Computed values

We ran r2SCAN+rVV10 on the ligand transfer F* + SnCl4 → Cl* + SnFCl3, which hands Cl to a top Sc atom (originally bonded to 5 F) on fivefold site on the (100) surface of ScF$_{3}$ (1.62 nm² slab cell) (remark: this method missed its lab check on barriers; no saddle was found) and found that its activation barrier (from the adsorbed state) is 2.04 eV and its overall barrier (largest rise from any state to a later one, desorption included) is 2.04 eV.